Simulation summary

| Compound | Space group | Functional | Remark | Result |
|---|---|---|---|---|
| monoclinic Tl2CeU2Se6 | #12 | r²SCAN+rVV10 | - | mean net atomic charge of Tl from Bader analysis 0.58 e; mean net atomic charge of Ce from Bader analysis 1.79 e; mean net atomic charge of U from Bader analysis 1.91 e; mean net atomic charge of Se from Bader analysis -1.13 e |
| tetragonal ScZrAs2 | #123 | r²SCAN | - | reflectance at a wavelength of 450 nm 39 %; reflectance at a wavelength of 550 nm 37 %; reflectance at a wavelength of 633 nm 35 %; reflectance at a wavelength of 650 nm 35 % |
| cubic MnAgAuZn | #216 | r²SCAN | - | enthalpy of formation -0.2 eV/atom |
| orthorhombic CaYCuTeS2 | #63 | r²SCAN | - | density ρ 4.34 g/cm3 |
| orthorhombic Sr8MgIn2 | #71 | r²SCAN | - | rigidity modulus 11.3 GPa; Young's modulus 28.0 GPa; negative ratio of transverse to axial strain 0.24; density ρ 3.44 g/cm3; bulk modulus 17.6 GPa; elastic anisotropy index Aᵁ 0.80 |
| tetragonal La2Pt4CuP3 | #115 | r²SCAN | - | L* 73; a* (CIELAB colour) 1; b* value 3; C* (CIELAB color) 3 |
| Zr2Ir3Al9 | Cmcm | r²SCAN | - | C11 320 GPa; C12 94.9 GPa; C13 78.9 GPa; C22 324 GPa; C23 81.5 GPa; C33 287 GPa |
| tetragonal Mn2Fe3Ge | #141 | r²SCAN | - | plasma energy 2.33 eV; r.m.s. Fermi speed 2.24 ×10⁵ m/s; ρλ 21.8 ×10⁻¹⁶ Ω m²; lowest plasma frequency ωp 2.31 eV; maximum plasma energy ħω_p 2.37 eV; resistivity scaling figure of merit ρλ for the best axis 21.2 ×10⁻¹⁶ Ω m² |
| tetragonal Ba2Ag2ZnO2Se2 | #139 | r²SCAN | - | B/G 1.98; longitudinal wave velocity 4.09 km s⁻¹; transverse elastic wave velocity vt 2.25 km s⁻¹; Debye sound velocity vD 2.50 km s⁻¹; Debye temperature TD 274 K; minimum phonon thermal conductivity 0.65 W/m-K |
| cubic Ti3AgN | #221 | r²SCAN | - | Im ε_inter at ħω = 3 eV 15; Im ε_inter at ħω = 5 eV 4.8 |
| PrRu3B2 | P6/mmm | r²SCAN | - | L* 73; a* (CIELAB colour) 8; b* value 1; C* (CIELAB color) 8 |
| monoclinic Rb3La2YO6 | #12 | r²SCAN | - | enthalpy of formation -2.9 eV/atom |
| trigonal Rb3Ag2CaBr9 | #164 | r²SCAN+rVV10 | - | position of the reflectivity dip 500 nm; reflectance at the dip 0.0 % |
| rhombohedral La6RuRh2Ir | #146 | r²SCAN | - | enthalpy of formation -0.6 eV/atom |
| hexagonal TiPtAl | #194 | r²SCAN | - | ρλ along the worst axis 23.0 ×10⁻¹⁶ Ω m² |
| tetragonal Pd4AuZn5 | #123 | r²SCAN | - | Pd–Zn nearest-neighbor distance 2.63 Å; Au–Zn nearest-neighbor distance 2.76 Å |
| trigonal SrCd2P2 | #164 | r²SCAN | - | Sr-site Vzz 0.22 ×10²¹ V/m²; asymmetry parameter of the electric field gradient at Sr 0.00; Sr quadrupolar coupling constant CQ (absolute value) 1.60 MHz; highest ν_NQR(Sr) 0.267 MHz; Cd-site Vzz 3.41 ×10²¹ V/m²; asymmetry parameter of the electric field gradient at Cd 0.00 |
| CrRh5Ir2 | I4/mmm | r²SCAN + SOC | - | magnetocrystalline anisotropy K 1.70 MJ/m³; magnetocrystalline energy 1.2 meV per magnetic atom; spin magnetisation 0.15 T |
| PuNi3-type YIr3 | - | r²SCAN | - | 4d-projected local density of states at the Fermi level per eV per yttrium atom 0.36; 5d-projected local density of states at the Fermi level per eV per iridium atom 0.99 |
| tetragonal La5Ru2Sn | #140 | r²SCAN | - | volume per atom 29 Å³ per atom |
| NbV5Ga6 | P2/m | r²SCAN | - | plasma energy 3.53 eV; r.m.s. Fermi speed 3.74 ×10⁵ m/s; ρλ 16.2 ×10⁻¹⁶ Ω m²; lowest plasma frequency ωp 2.61 eV; maximum plasma energy ħω_p 4.31 eV; resistivity scaling figure of merit ρλ for the best axis 11.0 ×10⁻¹⁶ Ω m² |
| orthorhombic Zr3Pd4Si4 | #71 | r²SCAN | - | volume per atom 16 Å³ per atom |
| monoclinic aluminium selenide | #9 | r²SCAN | - | mean net atomic charge of Al from Bader analysis 2.22 e; mean net atomic charge of Se from Bader analysis -1.48 e |
| tetragonal LaFe2Al9 | #141 | r²SCAN | - | n(La 5d) per atom summed over filled states 2.3; lanthanum 5d band centre (filled states only, Fermi level at zero) -2.69 eV; n(La 4f) per atom summed over filled states 0.2; lanthanum 4f band centre (filled states only, Fermi level at zero) -1.48 eV; n(Fe 3d) per atom summed over filled states 7.1; iron 3d band centre (filled states only, Fermi level at zero) -1.90 eV |
| cubic ScCoPdAl | #216 | r²SCAN | - | electronic density of states at the Fermi level N(EF) 0.34 per eV per atom |
| tetragonal PdPtZn2 | #123 | r²SCAN | metallic, and in good metals electrons carry most of the heat | B/G 2.63; longitudinal wave velocity 4.59 km s⁻¹; transverse elastic wave velocity vt 2.31 km s⁻¹; Debye sound velocity vD 2.59 km s⁻¹; Debye temperature TD 320 K; minimum phonon thermal conductivity 0.88 W/m-K |
| orthorhombic La6Ag5Ga | #71 | r²SCAN | - | Ga-site Vzz -0.72 ×10²¹ V/m²; asymmetry parameter of the electric field gradient at Ga 0.97; Ga quadrupolar coupling constant CQ (absolute value) 2.98 MHz; highest ν_NQR(Ga) 1.71 MHz |
| monoclinic Cs2Rb3UO6 | #12 | r²SCAN | - | effective electron mass at 6° to the a direction 3.6 m₀; electron effective mass along b 4.1 m₀; me* (6° from c*) 7.6 m₀ |
| triclinic FeV3O8 | #2 | r²SCAN+U | - | volume per atom 12 Å³ per atom |
| In2WO6 | P2/c | r²SCAN | - | DOS effective mass md* of the conduction band 2.3 m₀; conduction band effective density of states Nc at 300 K 8.7e+19 per cm³; energy separation between the two lowest conduction bands 0.21 eV; hole effective mass 2.2 m₀; density-of-states mass md* for holes 2.3 m₀; NV (300 K) 8.8e+19 per cm³ |
| tetragonal VNiZn2 | #99 | r²SCAN | - | n(V 3d) per atom summed over filled states 4.1; vanadium 3d band centre (filled states only, Fermi level at zero) -1.68 eV; n(Ni 3d) per atom summed over filled states 8.9; nickel 3d band centre (filled states only, Fermi level at zero) -2.13 eV; n(Zn 3d) per atom summed over filled states 10; zinc 3d band centre (filled states only, Fermi level at zero) -7.70 eV |
| monoclinic TlH6As3O11 | #12 | r²SCAN | - | H–O nearest-neighbor distance 0.99 Å; As–O nearest-neighbor distance 1.64 Å; Tl–O nearest-neighbor distance 2.86 Å |